DFT results

At the r²SCAN level, near-interface N_Si in SiO2/4H-SiC (polar faces) (0.6 Å into the 4H-SiC from interface 2, the C face, (000-1), of 4H-SiC against SiO2, at a site bonded to 4 C) (remark: one site in one model; shallow levels aren't counted; includes a wider rearrangement of the stack) shows a stable charge with the Fermi level at the VBM of 4H-SiC of 1 e and a stable charge with the Fermi level at the CBM of 4H-SiC of -1 e.